Computed values

Task: estimate the r2SCAN meta-GGA result for Y<sub>2</sub>NbIr<sub>4</sub>Ge<sub>3</sub> (space group P-4m2).
Answer: formation energy -0.84 eV per atom

Task: estimate the r2SCAN+rVV10 result for CuTiPSe<sub>5</sub> (space group P-1).
Answer: formation energy -0.60 eV per atom

Task: estimate the r2SCAN meta-GGA result for Ba<sub>6</sub>SrMg<sub>5</sub> (space group Immm).
Answer: formation energy -0.02 eV per atom

Q: What does r2SCAN meta-GGA give for TaRuIrGa (space group I-4m2)?
A: The formation energy is -0.61 eV per atom.